Calculated properties

ZrNbMoP3 (space group R3), lattice parameters set to TaNbMoP3 values by r2SCAN meta-GGA -> mean distance to the nearest neighbour 2.487 Å, mean distance from the Zr site to its 6 nearest neighbours 2.533 Å
Zr4S2Se5Te (space group P3m1) by BEEF-vdW -> formation energy -1.35 eV/atom